[r2SCAN+rVV10] gallium selenide (0001) [P-6m2] deposited on MgAl2Se4(0001) [R-3m]: work of interfacial separation = 0.241 J/m^2, closest atomic contact across the interface = 3.92 Å, interfacial dipole shift = 0.0351 eV